{"compound": "bixbyite diindium trioxide", "system": "substitutional Gd on the In site, C2-symmetric In site, neutral", "method": "PBEsol", "d(Gd–O) for the 2 closest O atoms [Å]": 2.22, "Gd–O bond-stretching force constant (2 nearest O neighbours) [eV/Å²]": 6.1, "gadolinium–oxygen separation for the 3rd to 4th closest neighbouring oxygen atoms [Å]": 2.26, "spring constant for stretching between gadolinium and the 3rd to 4th closest oxygen atoms [eV/Å²]": 5.4, "Gd–O distance (5th to 6th nearest O atoms) [Å]": 2.32, "Gd–O stretching force constant for the 5th to 6th nearest O atoms [eV/Å²]": 3.6}